First-principles data

the rubidium potassium thallium fluoride Rb3KTl2F6 [No. 12] was studied in r2SCAN, where its minimum K–F interatomic distance equals 2.71 Å, its minimum Rb–F interatomic distance equals 2.78 Å and its minimum Tl–F interatomic distance equals 2.78 Å.

Na3AmV2O8 [P21/c] was studied in r2SCAN, where its minimum V–O interatomic distance equals 1.67 Å, its minimum Na–O interatomic distance equals 2.29 Å and its minimum Am–O interatomic distance equals 2.33 Å.

C13H7Cl3O3 [No. 2] was studied in r2SCAN+rVV10, where its minimum C–H interatomic distance equals 1.08 Å, its minimum C–O interatomic distance equals 1.21 Å, its C–C nearest-neighbor distance equals 1.37 Å and its minimum C–Cl interatomic distance equals 1.76 Å.

Within r2SCAN+rVV10, intermetallic CaIn5Bi2 [No. 55] is found to have a minimum In–Bi interatomic distance of 3.24 Å, an In–In nearest-neighbor distance of 3.24 Å and a minimum Ca–Bi interatomic distance of 3.40 Å.

Pu2Cs3Br5Cl2 [No. 139] was studied in r2SCAN+rVV10, where its minimum Pu–Cl interatomic distance equals 2.76 Å, its minimum Pu–Br interatomic distance equals 2.93 Å, its minimum Cs–Cl interatomic distance equals 3.36 Å and its minimum Cs–Br interatomic distance equals 3.76 Å.

Within r2SCAN+rVV10, In6I5Cl [No. 12] is found to have a minimum In–Cl interatomic distance of 3.11 Å and a minimum In–I interatomic distance of 3.28 Å.

C30H30CoF6N6O2 [No. 2] was studied in r2SCAN+rVV10, where its minimum H–C interatomic distance equals 1.08 Å, its minimum C–O interatomic distance equals 1.28 Å, its minimum N–C interatomic distance equals 1.34 Å, its minimum C–F interatomic distance equals 1.35 Å and its minimum Co–O interatomic distance equals 2.03 Å.

Within r2SCAN+U+rVV10, Cs3Fe2Cl8 [C2/m] is found to have a minimum Fe–Cl interatomic distance of 2.25 Å and a minimum Cs–Cl interatomic distance of 3.39 Å.

Within r2SCAN, the yttrium manganese carbide Y2Mn17C2 [No. 1] is found to have a minimum Mn–C interatomic distance of 1.90 Å, a Mn–Mn nearest-neighbor distance of 2.49 Å and a minimum Y–C interatomic distance of 2.57 Å.

Within r2SCAN, the niobium carbide Nb6C5 [No. 151] is found to have a minimum Nb–C interatomic distance of 2.10 Å.

Within r2SCAN, BaRhPdAs2 [I-4m2] is found to have a minimum Pd–As interatomic distance of 2.48 Å, a minimum Rh–As interatomic distance of 2.48 Å and a minimum Ba–As interatomic distance of 3.51 Å.

Within r2SCAN+U, the barium erbium copper oxide Ba2ErCu3O6 [No. 123] is found to have a minimum Cu–O interatomic distance of 1.81 Å, a minimum Er–O interatomic distance of 2.38 Å and a minimum Ba–O interatomic distance of 2.76 Å.